Simulation summary

CsClF6 (R-3)
functional: DFT (PBEsol)
remark: doubtful
electron effective mass: 3.02 mₑ